Computed values

r2SCAN+rVV10 run on thallium yttrium plutonium sulfide (Tl3YPu2S6) [C2/m] finished: ΔE_hull = 0.0 meV/atom, cohesive energy per atom = 4.70 eV per atom, density = 7.21 g/cc, formation enthalpy with spin-orbit coupling = -1.541 eV per atom